r2SCAN on HSE06 geometries gives a Ti_Hf-Zr_Hf pair in ferroelectric orthorhombic hafnium dioxide (charge -1, spin 1/2, about C1 symmetry, nucleus: Hf with 7 O at 2.05 to 2.26 Å, 3.54 Å from the atom with the most spin) (remark: the electron may be partly the host's own) a site spin magnetisation (Voronoi-cell integration) of 0.001 electrons.

RPBE on rescaled r2SCAN geometries gives a free-standing 0.47 nm diameter [10-10] nanowire of Ni2Al3 (space group P-3m1) (9 atoms per repeat, as Al5Ni4) (remark: partly reconstructed from the ideal cut; functionals differ widely on its moments; its moments gain little, and may vanish with more k-points) a g(EF), electronic density of states per atom at the Fermi level of 0.892 states/(eV atom).

rev-vdW-DF2 predicts that N₂H₄* on hfac-precovered Rh(211) (1.7 hfac/nm²) (1.78 nm² cell, hfac: hexafluoroacetylacetonate) (remark: this method missed its lab check on clean surfaces; the layer rearranges into a higher form than its reference, and a lower one may exist; the layer has a lower arrangement that the search missed; the search may have missed a lower arrangement of the layer; the clean surface's cell may differ in width) has a shift in adsorption energy vs. the clean surface (positive if weaker) of -0.61 eV.

r2SCAN+rVV10//rev-vdW-DF2 gives the reaction Co(tmeda)(C2H5)Cl* → Co(tmeda)(C2H4)Cl* + H* on Co(0001) (tmeda: tetramethylethylenediamine) (remark: the same calculation in rev-vdW-DF2 missed its lab check; the barrier may be far too high, as the path may not begin at the reactant's lowest pose; further bonds break past the saddle) a transition-state energy relative to the adsorbed reactant of 1.81 eV.

r2SCAN meta-GGA predicts that an As vacancy near the interface of pseudomorphic Al0.25Ga0.75As on GaAs(001) (3.5 Å into the GaAs from interface 1, at a site bonded to 4 Ga) (remark: one site in one model; shallow levels aren't counted; the defect moves or rebonds away from this site) has a charge state with minimum formation energy at the GaAs VBM of 1 e and a thermodynamically stable charge state at EF = E_CBM in GaAs of -3 e.

rev-vdW-DF2 gives Ir(CH₂CHCH₂)₃ on Ir(100) (remark: this method missed its lab check on binding energies) a G_ads (harmonic), 10 Pa, 200 °C of -0.44 eV, a G_ads (harmonic), 10 Pa, 300 °C of -0.15 eV and a G_ads (harmonic), 10 Pa, 400 °C of 0.13 eV.

HSE06 on r2SCAN geometries gives an H atom (neighbours Ga at 1.55 Å (which has 4 O), Zn at 2.11 Å (4 O); nearest O at 2.28 and 2.48 Å) at interstitial H (charge -1; as H on metal; nearest metals Ga at 1.5 Å, Zn at 2.1 Å, Ga at 2.7 Å, Zn at 2.9 Å and Ga at 3.1 Å) in amorphous gallium-zinc oxide (1:1 Ga:Zn) (remark: such values missed their lab check, which had only other elements; a learned potential made the glass; usually not the lowest form at this charge; includes a lasting rearrangement of the glass) a ²H quadrupole coupling constant C_Q of 0.088 MHz and a quadrupolar asymmetry of 0.05.

r2SCAN+rVV10//rev-vdW-DF2 gives HCOOH* → HCOO* + H* on Ru(0001) with 3.1 nm⁻² of preadsorbed N,N'-dimethylacetamidinate (1.59 nm² cell, Me-amd: N,N'-dimethylacetamidinate) (remark: the same calculation in rev-vdW-DF2 missed its lab check on clean surfaces' barriers; any barrier to entering the layer is left out; the top lies below the separated reactants or products) an ETS − E(gas-phase reactant) of -0.69 eV.

PBEsol ΔSCF on r2SCAN+rVV10 geometries gives a Cl atom (in Cl4Ta; bonded to Ta; accepting an H bond from O) of the adsorbed product of the step O-H* + TaCl5 → O-TaCl4* + HCl on hydroxylated m-ZrO₂(1̄11) slab with 4.5 bridge-bonded OH per nm² of surface (adsorption density 0.75 nm⁻²) (remark: not checked against measurements; the product may have lower forms) a Cl 2p3/2 core-electron binding-energy shift relative to molecular TaCl₅ in the gas phase, Cl bound to Ta, mean over 5 atoms of -2.39 eV.

ωB97M-V//ωB97X-D3(BJ) predicts that the gas-phase insertion MoH2(EtCp)2 + SiH2 → MoH(EtCp)2(SiH3) (remark: this method missed its lab check on activation energies) has a H(TS) − ΣH(isolated starting reactants) at 298 K for step 1 of 2 on the singlet path of -96.8 kJ/mol.

ωB97M-V/SMD//B3LYP-D4 predicts that the third transition state in the aqueous cleavage of the Si-N bond of Si(OSiH3)(NH2)2-NHSiH3 (a cluster model of silicon oxynitride) by H3PO4 with H3O⁺ (3 further explicit waters, etchant at 1 mol/L, its parts already together, associative path; at this point: H transfer) has a WBI of the Si–N bond to the leaving group of 0.68, a charge of the central Si in Knizia's intrinsic atomic orbital scheme of 1.74 e and an IAO charge on the leaving N of -1.19 e.

ωB97M-V/SMD//B3LYP-D4 gives the aqueous cleavage of the B-O bond of B(OH)F-OSi(OH)3 (a cluster model of borosilicate glass) by F⁻ with NH4⁺ (1 M pre-complexed etchant, +3 explicit H2O, associative route) (remark: this method missed its lab check; rough, as its top isn't a saddle) a gas-phase electronic contribution to ΔG‡ at 25 °C of 66.3 kJ/mol, a continuum solvation correction ΔΔG_solv to the free-energy barrier at 25 °C of 27.6 kJ/mol, a zero-point correction to the Gibbs free energy barrier at 25 °C of -8.4 kJ/mol, a thermal contribution to the activation enthalpy (excluding zero-point energy) at 25 °C of 1.5 kJ/mol and a -TΔS term in the Gibbs free energy barrier at 25 °C of -6.9 kJ/mol.

LAK ΔSCF on r2SCAN geometries gives an N atom (bonded to 5 Ti at 2.01 to 2.17 Å and 1 La at 2.37 Å; bonded to the added La; 1.2 Å into the electrode from the electrode's outer plane that the polarization points towards) at La on Ti's site (0.3 Å outside the electrode's outer plane that the polarization points towards) in a stack of orthorhombic Hf₀.₅Zr₀.₅O₂ capacitor with TiN(111) electrodes and an excess of 5.6 oxygen atoms per nm² (remark: atoms' shifts narrowly missed their lab check; one small model of the interface; the oxide has a head-to-head domain wall) a Fermi-level-referenced N 1s binding energy (calibrated with one measured line) of 396.92 eV and a N 1s core-electron binding energy (CEBE) minus its mean inside the electrode without the defect of 0.02 eV.

RPBE//rev-vdW-DF2 predicts that Si₂Cl₆* → SiCl₂SiCl₃* + Cl* on CoSi₂(111), Si-terminated, 3.6 CO nm⁻² precoverage (surface cell area 1.12 nm²) has an ETS − E(gas-phase reactant) of 2.07 eV and a transition-state destabilisation relative to the clean surface, both energies referenced to the gas (positive = less stable) of 0.37 eV.

RPBE on r2SCAN geometries predicts that vacancy-mediated antimony diffusion in AlSc (space group Pm3̄m) (substitutional on the Sc site, paired with V_Sc) (remark: not checked against measurements; may not be converged with the cell's size; the host rearranges differently round the pair and the lone vacancy; in the lowest pair an atom of Al has filled the Sc vacancy and left its own site empty) has an Eb(solute–vacancy), with Eb > 0 for attraction of 0.76 eV.

LC-ωPBE-D3(BJ)/SMD//B3LYP-D4 gives the aqueous oxidation of the Si-H bond of SiH₂(GeH₃)-H (a SiGe cluster model) by peracetic acid with HF (+3 explicit H2O, [preassociated etchant] = 1 M, stepwise oxidation) (remark: this method missed its lab check) a largest free energy barrier at 25 °C measured from the reactants or any preceding minimum of 158.2 kJ/mol and a log10(k_Eyring/s⁻¹) per bond at 25 °C with 1 mol/L pre-associated etchant of -14.9.

LAK with a full core hole on r2SCAN geometries predicts that an O atom (neighbours Ga at 1.81 Å (which has 5 O), Ga at 1.84 Å (4 O), Ga at 2.31 Å (6 O)) in amorphous indium-gallium oxide (1:5 In:Ga) (defect-free quenched configuration #2, spectral broadening 1 eV, measured ZnO peak used as the energy calibration standard) (remark: such values missed their lab check; a learned potential made the glass) has a photon energy at which the O K-edge absorption cross section first reaches 0.25 Mb of 531.64 eV, a centroid energy of the O K-edge absorption spectrum between 528 and 548 eV of 538.61 eV, an O K-edge XAS peak position (1st of 2 peaks) of 536.1 eV and an O K-edge XAS peak position (peak 2 of 2) of 537.6 eV.

r2SCAN meta-GGA predicts that an O atom (bonded to 1 In, 2 Ga and 1 Zn; 2.70 Å from the defect) at an O vacancy holding two H (charge 0; as two H on metals; the missing O was bonded to 1 Ga and 3 Zn; nearest metals Zn at 1.7 Å, Zn at 2.0 Å, Ga at 2.3 Å, Zn at 2.9 Å and Ga at 3.2 Å) in amorphous InGaZnO_x (In/Ga/Zn molar ratio 1/3/2) (remark: not checked against measurements; a learned potential made the glass; with the core hole its sign may differ) has a ΔEB(O 1s, initial state) with respect to the pristine-film O average of -0.04 eV and an initial-state O 1s core-level binding energy shift relative to the same atom in the defect-free structure of 0.28 eV.

HSE06 hybrid DFT gives the point defect Bi_Sc in cubic scandium(III) oxide (space group Ia3̄) (site 8a, first coordination shell 6 × O, average site–O distance 2.12 Å) (remark: spin-orbit coupling matters here, and is left out; the host's gap may be too narrow) a (2+/0) defect level above the top of the valence band of 2.06 eV, a (2+/0) defect level below the bottom of the conduction band of 3.65 eV, a (0/2−) defect level above the top of the valence band of 4.94 eV and a (0/2−) defect level below the bottom of the conduction band of 0.77 eV.

DFT (PBEsol) gives the band of the rock of CH3 bonded to N (mixed with the antisymmetric N-C stretch of CH3 bonded to N; the 4th highest in wavenumber of 4 such; one mode per cell) at the reacting site after the step SiMe3(NMe2) → SiMe3* + NMe2* on clean Cu(110) (cell area 1.1 nm²) (remark: not checked against measurements; the product may have lower forms) an out-of-plane IR intensity per cell of 0.0 km/mol.

HSE06 hybrid DFT predicts that a Fe_Ga-Zn_Ga pair in wurtzite gallium mononitride (space group P6₃mc) (total magnetic moment 4 μB for q = 0 and 5 μB for q = -1, metastable configuration at q = 0) (remark: such barriers missed their lab check, and real ones can be far lower) has a classical e⁻ capture barrier (CCD curve crossing, q_initial = 0) of 1.69 eV and a hole capture barrier from Marcus theory (initial charge state -1) of 0.03 eV.

r2SCAN meta-GGA predicts that a Te_Si-Te_Si pair in elemental silicon-I (net spin moment: 1 μB for charge +1, 0 μB for charge 0) (remark: depends on the cell's size) has an offset ΔQ of the potential energy curve minima for charge states +1 and 0 of 0.85 amu^½ Å and a largest atomic displacement between the +1 and 0 charge states of 0.05 angstrom.

HSE06 hybrid DFT predicts that an As_Ga-B_Ga pair in cubic gallium monoarsenide (ground-state configuration in each charge state) has a ΔEf (q = +2, EF = E_VBM) at a hydrostatic volume change ΔV/V0 = -1.5% of -110 meV, a ΔEf (q = +2, EF = E_VBM) at a hydrostatic volume change ΔV/V0 = +1.5% of 104 meV, a formation energy shift for q = +2 at EF = EV under -2% in-plane biaxial strain on (001), energetically preferred orientation of -22 meV, a formation energy shift for q = +2 at EF = EV under +2% in-plane biaxial strain on (001), energetically preferred orientation of 426 meV, a change in defect formation energy at -1% strain under uniaxial stress along [110] for charge state +2, most favorable orientation, Fermi level at the VBM of 74 meV and a change in defect formation energy at +1% strain under uniaxial stress along [110] for charge state +2, most favorable orientation, Fermi level at the VBM of 104 meV.

HSE06 ΔSCF on r2SCAN geometries predicts that a hydroxyl's O at interstitial H (charge +1) in amorphous Ga2O3 (remark: a learned potential made the glass; without the cell's charged background, about 0.2 eV higher per unit of positive charge; some sites include a lasting rearrangement of the glass) has a ΔEB(O 1s) relative to the O average in the defect-free film (mean of 31 sites) of 1.40 eV, a XPS binding-energy shift of O 1s from the oxygen average in the defect-free film (lowest value among 31 sites) of 0.75 eV, a XPS binding-energy shift of O 1s from the oxygen average in the defect-free film (highest value among 31 sites) of 2.02 eV, an O 1s BE shift vs. the defect-free film's O mean (average of the 26 sites with 2 Ga as bonded neighbors) of 1.41 eV and an O 1s BE shift vs. the defect-free film's O mean (average of the 5 sites with 3 Ga as bonded neighbors) of 1.37 eV.

r2SCAN+rVV10 gives a surface Si atom (bonded to Cl and 2 Si, and to C of the adsorbate; 2.0 Å below the adsorbate-free surface's top heavy atom) beside reacted C2H4 (inserted into a surface Ge-Si bond) on (2×1)-reconstructed Si₀.₅Ge₀.₅(100) with each dimer atom capped by a single Cl (adsorption density 0.82 nm⁻²) (remark: one random arrangement of the alloy; other products may be lower) a bond length d(Si-Cl) of 2.05 angstrom, a Si-Si bond length (min) of 2.35 angstrom, a largest bond length d(Si–Si) of 2.36 angstrom and a length of the Si-C bond to the adsorbed species of 1.88 angstrom.

r2SCAN on HSE06 geometries predicts that N on O's site next to a vacancy of Y in cubic Y2O3 (space group Ia-3) (charge -1, spin 1/2, on the Y site with 6 O at a mean 2.28 Å, about C1 symmetry, nucleus: Y with 5 O at 2.25 to 2.30 Å and 1 N at 2.41 Å, 2.41 Å from the atom with the most spin) (remark: this charge is never the stable one; the isotropic part lacks core polarization) has an isotropic HFCC of ⁸⁹Y of 6.53 MHz and an anisotropic ⁸⁹Y hyperfine parameter b (A∥ = a + 2b) of -0.73 MHz.

HSE06 ΔSCF on r2SCAN+rVV10 geometries gives an F atom (in a molecule with no bond to the surface; bonded to C; one of 6 alike) of intact adsorbed hexafluoroacetylacetone (enol) on Si₃N₄ (amorphous, 4.3 NH₂ + 4.3 NH per nm²) (adsorption density 0.86 nm⁻²) (remark: not checked against measurements; one small patch, and a learned potential made the glass; the surface is metastable, as it has a lower form; at best metastable, as a reacted form is lower; less sure, as electrons probably drifted into a level that the hole pulls down) a core-level F 1s binding-energy shift relative to F bonded to C in gaseous Hhfac, a mean over 6 such atoms of -1.54 eV.

r2SCAN ΔSCF predicts that a V_P-Hᵢ pair in 3C-gallium monophosphide (charge +2, atom: P with 4 Ga at 2.30 to 2.41 Å, 3.9 Å from the defect) (remark: such values missed their lab check, which had only other elements; one k-point can split like atoms by about 0.3 eV) has a P 2p XPS chemical shift relative to the defect-free host of 0.74 eV, a P 2p initial-state CLS vs. defect-free bulk of 0.76 eV and a final-state contribution to the P 2p core-level shift relative to the perfect crystal of -0.02 eV.

DD-PBE0 gives a-In-Sn-Zn-O (In:Sn:Zn = 3:1:2) containing an H_i defect (structure 6, 145 atoms per cell, EF = EC, μ = ½E(H₂)) (remark: a learned potential made the glass; not checked against measurements) a defect formation energy at the lowest-energy site, q = +1 of -0.96 eV and a formation energy at the most stable site in charge state -1 (hydride only at charge -1) of 0.73 eV.

HSE06 on r2SCAN geometries predicts that a Zn atom (bonded to 4 O at 1.88 to 2.12 Å) in amorphous In-Ga-Zn oxide (In:Ga:Zn = 3:2:1) (defect-free, quenched sample 6) (remark: such values missed their lab check; a learned potential made the glass) has a ⁶⁷Zn quadrupole coupling constant (C_Q) of 30.4 MHz.

HSE06 hybrid DFT gives Ru on La's site in rhombohedral LaAlO3 (space group R-3c) a nearest-neighbour Ru–O distance, charge state +3 of 1.62 angstrom, an off-center distance of the Ru dopant, charge state +3 of 0.80 angstrom, a nearest-neighbour Ru–O distance, charge state +1 of 1.93 angstrom, an off-center distance of the Ru dopant, charge state +1 of 0.96 angstrom, a nearest-neighbour Ru–O distance, charge state 0 of 1.95 angstrom and an off-center distance of the Ru dopant, charge state 0 of 0.94 angstrom.

rev-vdW-DF2 predicts that the band of the bend of OH bonded to Ga (the lower in wavenumber of 2 such; one mode per cell) at the reacting site before the step O-H* + AlMe3 → O-AlMe2* + CH4 on amorphous InGaZnO₄ with 6.9 OH/nm² (cell area 1.2 nm²) (remark: such values missed their lab check in r2SCAN+rVV10; one small patch, and a learned potential made the glass) has a ν̃_harm of 825 cm⁻¹.